Calculated properties

Crystal	Symmetry	Case	Theory	Remark	Result
intermetallic YPt₅	F4̄3m, cubic	on the lattice of YAu5	r2SCAN+SOC	-	density of states N(E) averaged over approximately EF ± 0.2 eV 0.921 states/eV per atom
MnFe₇N₂ (manganese iron nitride)	I4/mmm, tetragonal	-	DFT (LDA)	not the ground state	density of states N(E) averaged over approximately EF ± 0.2 eV 1.211 states/eV per atom; spin polarization near the Fermi level -29.31 %; largest local spin magnetic moment μ_spin 2.951 μB
HfAgCu	P4/nmm	-	DFT-r2SCAN	-	density of states N(E) averaged over approximately EF ± 0.2 eV 0.507 states/eV per atom; intraband plasma frequency ωp (isotropic average) 3.121 eV; unscreened plasma energy in the basal plane 3.479 eV; unscreened plasma frequency along c 2.237 eV; direction-averaged ρλ 21.39 10⁻¹⁶ Ω m²; ρλ figure of merit for basal-plane transport 16.54 10⁻¹⁶ Ω m²
ScAu5	P4/mmm	on the lattice of YAu5	DFT-r2SCAN	-	density of states N(E) averaged over approximately EF ± 0.2 eV 0.368 states/eV per atom; intraband plasma frequency ωp (isotropic average) 5.347 eV; unscreened plasma energy in the basal plane 5.412 eV; unscreened plasma frequency along c 5.213 eV; direction-averaged ρλ 13.30 10⁻¹⁶ Ω m²; ρλ figure of merit for basal-plane transport 13.58 10⁻¹⁶ Ω m²
tantalum diselenide	R3̄m, rhombohedral	-	optPBE-vdW	-	density of states N(E) averaged over approximately EF ± 0.2 eV 0.582 states/eV per atom; mean Fermi speed 4.596 10⁵ m/s
intermetallic CaCd₃Al	I4mm, tetragonal	at 2 GPa	DFT (LDA)	-	density of states N(E) averaged over approximately EF ± 0.2 eV 0.463 states/eV per atom
intermetallic Ba₂AgGa	R3m, rhombohedral	-	TM	-	density of states N(E) averaged over approximately EF ± 0.2 eV 0.785 states/eV per atom
Sc2Ir3Ga	R-3m	-	DFT-PBEsol	-	density of states N(E) averaged over approximately EF ± 0.2 eV 0.654 states/eV per atom; G_Hill 80.07 GPa; modulus of elasticity (Hill average) 212.0 GPa; C11 345.5 GPa; C12 126.1 GPa; C13 134.6 GPa
PdCuO2	R-3m	-	DFT-r2SCAN	-	density of states N(E) averaged over approximately EF ± 0.2 eV 0.790 states/eV per atom; mean Fermi speed 2.979 10⁵ m/s
Mo3Co	Pm-3n	on the lattice of Mo3Al	DFT (LDA)	-	density of states N(E) averaged over approximately EF ± 0.2 eV 1.243 states/eV per atom; spin polarization near the Fermi level -25.06 %; largest local spin magnetic moment μ_spin 1.081 μB
intermetallic Y₂Zn₆Ga	P3̄m1, trigonal	-	DFT (LDA)	-	density of states N(E) averaged over approximately EF ± 0.2 eV 0.581 states/eV per atom
Y₄PNS₂	P2/m, monoclinic	-	DFT (LDA)	-	density of states N(E) averaged over approximately EF ± 0.2 eV 0.293 states/eV per atom
intermetallic Ti₆PtAl₂	P6̄2m, hexagonal	-	DFT-PBEsol	-	density of states N(E) averaged over approximately EF ± 0.2 eV 1.022 states/eV per atom; G_Hill 61.06 GPa; modulus of elasticity (Hill average) 158.8 GPa; C11 220.5 GPa; C12 115.8 GPa; C13 81.60 GPa
Lu2ScInO	P4/mmm	on the lattice of Y2ScInO	DFT-PBEsol	-	density of states N(E) averaged over approximately EF ± 0.2 eV 0.754 states/eV per atom
SrPdP (strontium palladium phosphide)	P6̄m2, hexagonal	-	mBEEF	-	density of states N(E) averaged over approximately EF ± 0.2 eV 0.394 states/eV per atom; mean Fermi speed 6.566 10⁵ m/s
intermetallic ZrNi₂Zn₃	P6/mmm, hexagonal	-	DFT (LDA)	-	density of states N(E) averaged over approximately EF ± 0.2 eV 0.648 states/eV per atom
FeGaSi (iron gallium silicide)	F4̄3m, cubic	on the lattice of FeGaGe	DFT-PBEsol	-	density of states N(E) averaged over approximately EF ± 0.2 eV 0.842 states/eV per atom; mean Fermi speed 4.148 10⁵ m/s; largest local spin magnetic moment μ_spin 0.000 μB
MoTa₂AsP₂	Amm2, orthorhombic	-	mBEEF	-	density of states N(E) averaged over approximately EF ± 0.2 eV 0.447 states/eV per atom
intermetallic AlZr₂Ti	P4/mmm, tetragonal	-	DFT-r2SCAN	-	density of states N(E) averaged over approximately EF ± 0.2 eV 1.047 states/eV per atom; mean Fermi speed 3.310 10⁵ m/s; intraband plasma frequency ωp (isotropic average) 4.683 eV; unscreened plasma energy in the basal plane 4.863 eV; unscreened plasma frequency along c 4.301 eV; direction-averaged ρλ 9.407 10⁻¹⁶ Ω m²
TaRh2Al3	P4/mmm	-	DFT (LDA)	-	density of states N(E) averaged over approximately EF ± 0.2 eV 0.360 states/eV per atom
TaPbP (tantalum lead phosphide)	P4/nmm, tetragonal	-	HSE03	-	density of states N(E) averaged over approximately EF ± 0.2 eV 0.327 states/eV per atom
PbHgBe2Te4	P3m1	-	rSCAN	-	density of states N(E) averaged over approximately EF ± 0.2 eV 0.226 states/eV per atom
CdTi2Mo	P4/mmm	-	vdW-DF3-opt2	-	density of states N(E) averaged over approximately EF ± 0.2 eV 0.933 states/eV per atom; mean Fermi speed 3.017 10⁵ m/s
IrCoHf₂Zr₂Si₄	C222, orthorhombic	on the lattice of Zr2Ta2CoIrSi4	DFT-PBEsol	-	density of states N(E) averaged over approximately EF ± 0.2 eV 0.649 states/eV per atom; spin polarization near the Fermi level -3.74 %; largest local spin magnetic moment μ_spin 0.642 μB
PdLaGe₂Si	I4mm, tetragonal	-1% biaxial strain in the (100) plane	DFT (LDA)	-	density of states N(E) averaged over approximately EF ± 0.2 eV 0.267 states/eV per atom; strain-induced change in total energy 1.486 meV/atom; mean in-plane stress (negative in compression) -1.435 GPa
Mo₂CoB₂ (molybdenum cobalt boride)	Immm, orthorhombic	-	rev-vdW-DF2	-	density of states N(E) averaged over approximately EF ± 0.2 eV 0.537 states/eV per atom
TiP-type hafnium phosphide	P6₃/mmc, hexagonal	-	MS-B86bl	-	density of states N(E) averaged over approximately EF ± 0.2 eV 0.246 states/eV per atom
intermetallic Ta₂VMnCo₂	C2/m, monoclinic	-	optB88-vdW	-	density of states N(E) averaged over approximately EF ± 0.2 eV 1.291 states/eV per atom; spin polarization near the Fermi level -9.92 %; largest local spin magnetic moment μ_spin 1.027 μB
Ni₃SbSn₂	P6/mmm, hexagonal	-	DFT-HSE06	-	density of states N(E) averaged over approximately EF ± 0.2 eV 0.470 states/eV per atom
Sc2N	P63mc	+2.4% biaxial strain in the (11-20) plane	r2SCAN+D3(BJ)-ATM	-	density of states N(E) averaged over approximately EF ± 0.2 eV 0.739 states/eV per atom; strain-induced change in total energy 12.96 meV/atom; mean in-plane stress (negative in compression) 5.294 GPa
HfV3P2	I4mm	+1.5% biaxial strain in the (110) plane, other dimensions held	DFT-r2SCAN	-	density of states N(E) averaged over approximately EF ± 0.2 eV 0.744 states/eV per atom; strain-induced change in total energy 9.560 meV/atom; mean in-plane stress (negative in compression) 7.000 GPa
intermetallic Pt₅Pd	P4/mmm, tetragonal	-	HSEsol	-	density of states N(E) averaged over approximately EF ± 0.2 eV 1.340 states/eV per atom